Computed values

* YBi(BO3)2 (space group R-3): r2SCAN average QTAIM charge of Y 2.33 e, average QTAIM charge of Bi 2.08 e, average QTAIM charge of B 2.41 e, average QTAIM charge of O -1.54 e